Calculated properties

[DFT-HSE06] Ga2Se3 in Cm: mean distance from Se to its 2 nearest neighbours = 2.415 Å